First-principles data

With r2SCAN+rVV10, we obtain for C-ended W₂C(110) with a Co(0001) overlayer (remark: this method failed its lab check) a work of separation of 3.53 J/m², a work of adhesion (at most twice the metal's surface energy) of 3.53 J/m² and a contact angle of 67 degrees.